Calculated properties

At the r²SCAN+rVV10 level, Cs4IrSbCl12 (P4/mmm) (remark: the magnetic order is undecided) shows a largest local moment of 0.17 Bohr magnetons, a net magnetization of 0.01 T, an unsigned degree of spin polarisation at EF of 55 % and an energetic preference for ferromagnetism over the lowest-lying alternative ordering of 0.0 meV per magnetic atom.

At the DFT-r2SCAN level, platinum rhodium fluoride (PtRhF8) (C2, No. 5) (remark: the magnetic order is undecided) shows a largest local moment of 0.48 Bohr magnetons, a net magnetization of 0.00 T and an energetic preference for ferromagnetism over the lowest-lying alternative ordering of -0.3 meV per magnetic atom.

At the DFT-r2SCAN level, potassium sodium iron oxide (KNa3FeO3) (Cmc2_1, No. 36) shows a largest local moment of 3.13 Bohr magnetons, a net magnetization of 0.00 T and an energetic preference for ferromagnetism over the lowest-lying alternative ordering of -22 meV per magnetic atom.

According to DFT-r2SCAN, strontium zirconium rhenium oxide (Sr2ZrReO6) (C2/m, No. 12) has a largest local moment of 1.35 Bohr magnetons, a net magnetization of 0.00 T and an energetic preference for ferromagnetism over the lowest-lying alternative ordering of -91.9 meV per magnetic atom.